[r2SCAN+rVV10] HInO₂ (Pmn2₁), (1 0 0) surface plane, 10.0 Å film: surface energy γ = 1.55 J/m2
[PET-MAD-S 1.6 (machine-learned potential)] Al₃Cu₂ (C2/m), (0 1 0) surface plane, 8.7 Å film: surface energy γ = 1.28 J/m2
[EAM (force field)] D019 Co₃W, (0001) surface plane, 8.1 Å film: surface energy γ = 1.80 J/m2
[rev-vdW-DF2] zinc-blende ZnSe (F4̄3m), (1 1 0) surface plane, 17.9 Å film (remark: doubtful: it includes the strain energy of another functional's geometry): surface energy γ = 0.48 J/m2 [experimental value: surface energy 0.6 J/m² ((110) face, fracture energy, fracture experiments)]
[r2SCAN+rVV10] Zn₂CaAs₂ (P3̄m1), (101̄1) surface plane, 9.7 Å film (remark: doubtful: it includes the strain energy of another functional's geometry): surface energy γ = 1.00 J/m2
[PBE] W₂NbHfC₃ (R3m), (112̄0) surface plane, 6.3 Å film: surface energy γ = 2.87 J/m2
[MACE-MPA-0 (machine-learned potential)] ordered Hf₀.₅Ti₀.₅O₂ (Pmn2₁), (1 0 0) surface plane, 5.9 Å film: surface energy γ = 0.38 J/m2
[PBEsol] niobium phosphide (I4₁md), (1 1 0) surface plane, 8.2 Å film: surface energy γ = 2.49 J/m2
[PBEsol] ZrOS (P213), (001) surface, 8.5 Å film: surface energy γ = 1.49 J/m2
[optB88-vdW] W5Mo2 (C2/m), (001) surface, 15.8 Å film (remark: doubtful: it includes the strain energy of another functional's geometry): surface energy γ = 3.59 J/m2
[MACE-MPA-0 (machine-learned potential)] Cu2Sb-type manganese aluminum germanide (P4/nmm), (1 0 0) surface plane, 7.8 Å film: surface energy γ = 1.42 J/m2
[LDA] HfPtSi (Pnma), (010) surface, 7.7 Å film (remark: doubtful: it includes the strain energy of another functional's geometry): surface energy γ = 2.69 J/m2
[MACE-MPA-0 (machine-learned potential)] MgInAlO4 (R3m), (11-20) surface, 6.6 Å film: surface energy γ = 1.07 J/m2
[SevenNet-l3i5 (machine-learned potential)] YScN2 (P4/mmm), (110) surface, 16.5 Å film: surface energy γ = 0.84 J/m2
[PBEsol] Sn₂Mg₂As₃ (R3m), (112̄0) surface plane, 6.1 Å film (remark: doubtful: it includes the strain energy of another functional's geometry): surface energy γ = 0.61 J/m2
[PET-OMat-S (machine-learned potential)] rutile germanium dioxide, (1 0 0) surface plane, 4.4 Å film: surface energy γ = 0.78 J/m2